DFT (r2SCAN) gives a periodically ordered alloy containing 1 N_P per 8 P lattice sites in InP (F-43m, cubic) (neutral In8P7N cell of symmetry F-43m) (remark: good to about 1 Å³) a volume change per N atom relative to the pure host of -23.1 Å³.